When the $\mathrm{Rh_{Zn}}$ defect in zinc monoxide (charge state +1, S = 1, approximately C_3v symmetry) is calculated with HSE06, the net spin on all the O atoms is 0.51 electrons, the net spin on all the Rh atoms is 1.45 electrons and the net spin on all the Zn atoms is 0.04 electrons.